Calculated properties

r2SCAN meta-GGA predicts that substitutional W on the Cd site (W_{Cd}) in cadmium telluride (energetically preferred configuration in each charge state) (remark: not checked against measurements) has a relaxation volume (charge +2, Fermi level at the valence band top) of 6.2 Å³, a relaxation volume (charge +2, Fermi level at the conduction band bottom) of 31.7 Å³, a slope of the formation energy with tensile biaxial strain in the (001) plane (charge +2, Fermi level at the valence band top) of -10 meV/% and a slope of the formation energy with tensile strain under uniaxial stress along [110] (charge +2, Fermi level at the valence band top) of -5 meV/%.
r2SCAN meta-GGA gives SiGe (F-43m) with Be replacing 3.12% of the Si atoms (7.3×10²⁰ cm⁻³) (ordered alloy host at its undoped r2SCAN lattice constants, with a periodic neutral impurity array) (remark: not checked against measurements) a change from spin-orbit coupling in the Fermi level's depth in the band (undoped host with as many holes in rigid bands) of 0.056 eV.
DFT (PBEsol) predicts that the band of the skeletal bend at C bonded to O and Ru (mixed with the skeletal bend at Ru bonded to seven C and O; antisymmetric Ru-C stretch of C bonded to O and Ru; the 2nd highest in wavenumber of 3 such; one mode per cell) at the reacting site before the step O-Ru(C5H5)(CO)2* + H2O → O-Ru(OH)(CO)2* + CpH (earlier: RuCpEt(CO)2 binds at O-H and loses Et as C2H6) on α-cristobalite SiO2(101) surface with 4.9 single silanol groups per nm² (cell area 1.6 nm²) (remark: not checked against measurements) has an infrared intensity (per cell, field normal to the surface) of 0.2 km/mol.
HSE06 ΔSCF on r²SCAN geometries gives Te on As's site in CuAu-I ordered InGaAs2 (space group P-4m2) (In and Ga in alternate (001) planes (the real alloy is mostly random), charge +1, atom: In with 3 As at 2.60 to 2.61 Å and 1 Te at 2.85 Å, 2.9 Å from the defect) (remark: such values missed their lab check, which had only other elements; one k-point can split like atoms by about 0.3 eV) a core-level In 3d binding-energy shift (relative to the perfect crystal) of 0.44 eV.